Computed values

- Zr₆CI₁₂ (space group R-3, no. 148), element: C: a learned potential, harmonic, on a structure that the potential relaxed and DFT didn't lowest optical phonon at Γ (negative if imaginary) by a learned potential 45 cm⁻¹, highest phonon at Γ without the LO shift by a learned potential 620 cm⁻¹, lowest phonon among the waves that double the cell (negative if imaginary) by a learned potential 28 cm⁻¹, most imaginary phonon (negative, or 0 if there is none) by a learned potential 0 cm⁻¹, top of the phonon spectrum by a learned potential 622 cm⁻¹, mean phonon frequency by a learned potential 143 cm⁻¹
- Na₃C₆S (space group Pmmn, no. 59): a learned potential, harmonic, on a structure that the potential relaxed and DFT didn't lowest optical phonon at Γ (negative if imaginary) by a learned potential -6 cm⁻¹, highest phonon at Γ without the LO shift by a learned potential 1487 cm⁻¹, lowest phonon among the waves that double the cell (negative if imaginary) by a learned potential -6 cm⁻¹, top of the phonon spectrum by a learned potential 1497 cm⁻¹
- K₃CuIn₄Se₈ (space group P2₁, no. 4): a learned potential, harmonic, on a structure that the potential relaxed and DFT didn't lowest optical phonon at Γ (negative if imaginary) by a learned potential 35 cm⁻¹, highest phonon at Γ without the LO shift by a learned potential 256 cm⁻¹, lowest phonon among the waves that double the cell (negative if imaginary) by a learned potential 20 cm⁻¹, most imaginary phonon (negative, or 0 if there is none) by a learned potential 0 cm⁻¹, top of the phonon spectrum by a learned potential 258 cm⁻¹, mean phonon frequency by a learned potential 127 cm⁻¹
- NiMn₄O₅ (space group R-3m, no. 166), element: O: a learned potential, harmonic, on a structure that the potential relaxed and DFT didn't lowest optical phonon at Γ (negative if imaginary) by a learned potential 92 cm⁻¹, highest phonon at Γ without the LO shift by a learned potential 532 cm⁻¹, lowest phonon among the waves that double the cell (negative if imaginary) by a learned potential 47 cm⁻¹, most imaginary phonon (negative, or 0 if there is none) by a learned potential 0 cm⁻¹, top of the phonon spectrum by a learned potential 545 cm⁻¹, mean phonon frequency by a learned potential 290 cm⁻¹